Computed values

compound; symmetry; system; method; remark; result
Al2O3 on cation-terminated In0.5Ga0.5As(001); -; "As atom (bonded to 2 Ga at 2.48 Å and 2 In at 2.62 to 2.63 Å; 7.9 Å into the In0.5Ga0.5As from the interface) in a stack"; PBEsol ΔSCF on HSE06 geometries; "atoms' shifts narrowly missed their lab check; one small model of the interface; the alloy is an ordered stand-in"; "core-level As 3d binding-energy shift (relative to the mean line inside the In0.5Ga0.5As) 0.01 eV; initial-state part of the As 3d shift (relative to the mean line inside the In0.5Ga0.5As) 0.01 eV; final-state (screening) part of the As 3d shift (relative to the mean line inside the In0.5Ga0.5As) 0.00 eV"
zinc-blende GaAs; F-43m; S on As's site, charge +1, atom: As with 4 Ga at 2.44 to 2.47 Å, 4.0 Å from the defect; r2SCAN ΔSCF; "such values missed their lab check; one k-point can split like atoms by about 0.3 eV"; "core-level As 3d binding-energy shift (relative to the perfect crystal) 0.28 eV; initial-state part of the As 3d shift (relative to the perfect crystal) 0.28 eV; final-state (screening) part of the As 3d shift (relative to the perfect crystal) 0.00 eV"
pseudomorphic AlAs/GaAs(001); -; "As atom (bonded to 4 Ga at 2.46 Å; 9.2 Å into the GaAs from the interface) in a stack"; PBEsol ΔSCF on HSE06 geometries; "atoms' shifts narrowly missed their lab check; one small model of the interface"; "core-level As 3d binding-energy shift (relative to the mean line inside the GaAs) 0.00 eV; initial-state part of the As 3d shift (relative to the mean line inside the GaAs) 0.00 eV; final-state (screening) part of the As 3d shift (relative to the mean line inside the GaAs) 0.00 eV"
α-quartz silica; P3_221; sulfur–arsenic defect pair (S_{O}–As_{Si}), charge -1, atom: As with 3 O at 1.82 to 1.99 Å and 1 S at 2.28 Å, part of the defect; HSE06 ΔSCF on r2SCAN geometries; such values missed their lab check; core-level As 3d binding-energy shift (relative to As on Si's site at charge +1) -5.16 eV
zinc-blende boron arsenide; -; hydrogen–hydrogen defect pair (H_{i}–H_{i}), charge 0, atom: As with 4 B at 2.03 to 2.07 Å, 2.4 Å from the defect; r2SCAN ΔSCF; such values missed their lab check; "core-level As 3d binding-energy shift (relative to the perfect crystal) -0.17 eV; initial-state part of the As 3d shift (relative to the perfect crystal) -0.15 eV; final-state (screening) part of the As 3d shift (relative to the perfect crystal) -0.02 eV"
CuAu-I ordered In0.5Ga0.5As; P-4m2; sulfur-for-arsenic substitution, In and Ga in alternate (001) planes (the real alloy is mostly random), charge +1, atom: As with 2 Ga at 2.48 Å and 2 In at 2.61 to 2.64 Å, 4.1 Å from the defect; PBEsol ΔSCF on r2SCAN geometries; "such values missed their lab check; one k-point can split like atoms by about 0.3 eV"; core-level As 3d binding-energy shift (relative to the perfect crystal) 0.26 eV
As-terminated GaAs(001) capped with Al2O3; -; "As atom (bonded to 1 H at 1.51 Å, 1 As at 2.45 Å and 2 Ga at 2.52 to 2.55 Å; 1.6 Å into the GaAs from the interface) in a stack"; HSE06 ΔSCF; "atoms' shifts narrowly missed their lab check; one small model of the interface"; core-level As 3d binding-energy shift (relative to the mean line inside the GaAs) 1.28 eV
monoclinic zirconia; -; arsenic-for-oxygen substitution, charge -1, on the O site with 3 Zr at 2.05 to 2.16 Å, atom: As with 5 Zr at 2.46 to 3.08 Å and 8 O at 2.75 to 3.11 Å, part of the defect; PBEsol ΔSCF on r2SCAN geometries; such values missed their lab check; core-level As 3d binding-energy shift (relative to As on Zr's site at charge +1) -5.69 eV
beta-silicon nitride; P6_3/m; arsenic-for-nitrogen substitution, charge +2, on the N site with 3 Si at 1.73 Å, atom: As with 1 N at 2.05 Å and 3 Si at 2.24 Å, part of the defect; HSE06 ΔSCF on r2SCAN geometries; such values missed their lab check; core-level As 3d binding-energy shift (relative to As on Si's site at charge +1) -2.04 eV
4H-silicon carbide; P6_3mc; oxygen–arsenic defect pair (O_{i}–As_{Si}), 4H polytype, charge -1, on the Si site with 4 C at 1.88 to 1.89 Å, atom: As with 4 C at 1.94 Å, part of the defect; HSE06 ΔSCF on r2SCAN geometries; such values missed their lab check; core-level As 3d binding-energy shift (relative to As on Si's site at charge +1) -0.82 eV
diamond cubic Si; Fd-3m; As on Si's site next to Se on Si's site, charge +1, atom: As with 3 Si at 2.37 to 2.38 Å, part of the defect; r2SCAN ΔSCF; "such values missed their lab check; one k-point can split like atoms by about 0.3 eV"; "core-level As 3d binding-energy shift (relative to As on Si's site at charge +1) -1.13 eV; initial-state part of the As 3d shift (relative to As on Si's site at charge +1) -1.18 eV; final-state (screening) part of the As 3d shift (relative to As on Si's site at charge +1) 0.05 eV"
rutile GeO2; P42/mnm; As on Ge's site next to a vacancy of O, charge +1, atom: As with 5 O at 1.90 to 2.03 Å, part of the defect; r2SCAN ΔSCF; such values missed their lab check; "core-level As 3d binding-energy shift (relative to As on Ge's site at charge +1) -1.46 eV; initial-state part of the As 3d shift (relative to As on Ge's site at charge +1) -1.61 eV; final-state (screening) part of the As 3d shift (relative to As on Ge's site at charge +1) 0.15 eV"
HfO2/GaAs(110); -; "As atom (bonded to 4 Ga at 2.44 to 2.63 Å; 2.8 Å into the GaAs from the interface) in a stack"; r2SCAN ΔSCF on HSE06 geometries; "atoms' shifts narrowly missed their lab check; one small model of the interface"; core-level As 3d binding-energy shift (relative to the mean line inside the GaAs) 0.01 eV
zinc-blende aluminum arsenide; -; germanium-for-aluminum substitution, charge +1, atom: As with 1 Ge at 2.46 Å and 3 Al at 2.49 Å, 2.5 Å from the defect; PBEsol ΔSCF on r2SCAN geometries; such values missed their lab check; core-level As 3d binding-energy shift (relative to the perfect crystal) 0.66 eV